Task: estimate the r2SCAN+U+rVV10 result for monoclinic FeTlNaBr5 [C2/c].
Answer: electron effective mass at 7° from [101] 22 m0 and effective electron mass in the b direction 25 m0

Task: estimate the r2SCAN+rVV10 result for monoclinic TlLiHPO3 [C2].
Answer: electron effective mass at 2° from the normal to the ab plane 0.91 m0, electron mass 2° off the a-axis 5.1 m0 and effective electron mass in the b direction 7.3 m0

Q: What does r2SCAN meta-GGA give for tetragonal Li4SBr2 [P4_122]?
A: The m_e* (∥ ab) is 0.43 m0 and the conduction-band effective mass along c is 0.42 m0.

Task: estimate the r2SCAN meta-GGA result for rhombohedral PuTlLi2O6 [R3].
Answer: m_e* (∥ ab) 1.3 m0 and conduction-band effective mass along c 0.94 m0